Computed values

| Formula | Symmetry | System | Functional | Result | experiment |
|---|---|---|---|---|---|
| hcp Li | No. 194 | - | r²SCAN | ρ$_{calc}$ 0.55 g/cm^3; ΔE vs. competing phases -1 meV/atom; cohesive energy of the solid 1.58 eV atom⁻¹; density of states at the Fermi energy 0.46 per eV per atom | density 0.544 g/cm³ (hcp, 78 K, X-ray diffraction); Li (Im-3m): cohesive energy 38.4 kcal/mol (heat of sublimation) |
| AgCuHgGeTe$_4$ | No. 82 | (102)-oriented surface | r²SCAN | E$_{surf}$ 0.30 J m-2 | - |